First-principles data

Crystal, Symmetry, measured, Method, Remark, ΔHf [eV/atom]
TaSn2S5Se, P3m1, -, r²SCAN+D3(BJ), -, -0.72
SnO2, #5, "SnO2 (tetragonal, P42/mnm): formation enthalpy -580.7 kJ/mol (298 K)", DFT (LDA), doubtful: it includes the strain energy of another functional's geometry, -1.46
NbZr3Si4, #47, -, DFT (PBE), -, -0.49
Hg2SnF6, P-31m, -, DFT (r2SCAN), -, -1.80
Pb7SeTe6, C2/m, -, DFT (PBE), doubtful: it includes the strain energy of another functional's geometry, -0.41
Fe2Co3Ag3, #99, -, AM05, doubtful: it includes the strain energy of another functional's geometry, 0.29
Cu2Ga2SSe3, C2, -, DFT (r2SCAN), doubtful: it includes the strain energy of another functional's geometry, -0.61
ordered TaS1.5Se0.5, #156, -, PBE+D3(BJ), -, -1.08
CuGaO2, #156, -, PBE+D3(BJ), -, -1.04
PtTa2P3F3, #8, -, DFT (r2SCAN), doubtful: it includes the strain energy of another functional's geometry, -1.33
W3Co3Ge2Si, #174, -, MACE-MPA-0 (machine-learned potential), -, -0.11
ordered RbTa0.5Nb0.5O3, #225, -, WC, -, -2.58